Mo(CH2CHCH2)* on Mo(321)
functional: r2SCAN+rVV10//rev-vdW-DF2
remark: the same calculation in rev-vdW-DF2 missed its lab check
energy of formation from Mo(s), CH4(g) and H2(g): 1.69 eV

N on O's site in amorphous In2O3, at an O site originally bonded to In at 2.07 Å, In at 2.08 Å, In at 2.14 Å, Fermi level at the conduction band minimum, against ½N2 and ½O2
functional: DFT (r2SCAN)
remark: a learned potential made the glass; not checked against measurements, and a related check on crystals missed; a single hole may be bound too weakly; one site in one model
formation energy at charge 0: 4.58 eV

Sc(C2H4)Cp2 adsorbed on Al/Sc-terminated Al3Sc(111)
functional: RPBE//rev-vdW-DF2
remark: the same calculation in rev-vdW-DF2 missed its lab check
energy of formation from Sc(s), CH4(g) and H2(g): 12.67 eV

Ti(NH3)Cl4 adsorbate on the N/Ti-terminated TiN(100) facet
functional: r2SCAN+rVV10//rev-vdW-DF2
remark: the same calculation in rev-vdW-DF2 missed its lab check
formation energy ΔE_f with respect to solid titanium and gaseous HCl, NH3 and H2: -10.53 eV

SiFCH3 on Si-terminated NbSi2(10-12)
functional: RPBE//rev-vdW-DF2
remark: the same calculation in rev-vdW-DF2 missed its lab check
formation energy referenced to gas-phase CH4, SiH4, HF and H2: -0.80 eV

CH3CH2C(C)(O)CHCC* on Ru(10-15)
functional: optB88-vdW//rev-vdW-DF2
remark: the same calculation in rev-vdW-DF2 missed its lab check
energy of formation from CH4(g), H2O(g) and H2(g): 5.68 eV

self-trapped-hole peroxide state (q = +2) in low-density amorphous InGaZnO4 (ρ = 5.53 g/cm³), on atoms within a few Å of an O site at the top of the valence band, originally bonded to Ga at 1.82 Å, Zn at 2.03 Å, In at 2.05 Å, Fermi level at the conduction band minimum, against the perfect film
functional: hybrid DFT (HSE06)
remark: a learned potential made the glass; not checked against measurements, and a related check on crystals missed; one site in one model
formation energy at charge +2: 3.06 eV

(O2)_i in a-GaZnO (Ga:Zn = 1:2), at a site next to a void, relaxing in charge state 0 to triplet O2 with one O not bonded to any metal and the other bonded to Zn at 2.48 Å, Fermi level at the CBM, relative to O2 gas
functional: DFT (r2SCAN)
remark: a learned potential made the glass; not checked against measurements, and a related check on crystals missed; without dispersion; one site in one model
formation energy at charge -1: -0.49 eV

Al(EtCp)Cl adsorbed on Al/Co-terminated CoAl(110)
functional: r2SCAN+rVV10//rev-vdW-DF2
remark: the same calculation in rev-vdW-DF2 missed its lab check; the slab's lower magnetic state isn't used
formation energy ΔE_f with respect to solid aluminum and gaseous CH4, HCl and H2: 3.32 eV

CH* on O-precovered Ir(111), 7.8 O nm⁻², 1.03 nm² of surface per periodic cell
functional: r2SCAN+rVV10//rev-vdW-DF2
remark: the same calculation in rev-vdW-DF2 missed its lab check on clean surfaces
reaction energy of formation from gaseous CH4 and gaseous H2: 1.45 eV
ΔE_ads relative to the clean surface (positive = weaker adsorption): 1.04 eV

Al(acac)I adsorbed on Al-terminated θ-CuAl2(001), acac: acetylacetonate
functional: RPBE//rev-vdW-DF2
remark: the same calculation in rev-vdW-DF2 missed its lab check; the surface itself rearranges
formation energy (reference states: Al(s), CH4(g), H2O(g), HI(g), H2(g)): 3.16 eV

cobalt–CH3N(CH2)CH2CH2N(CH3)CH3 fragment on the Si-terminated CoSi2(111) surface
functional: RPBE//rev-vdW-DF2
remark: the same calculation in rev-vdW-DF2 missed its lab check
formation energy ΔE_f with respect to solid cobalt and gaseous CH4, NH3 and H2: 7.06 eV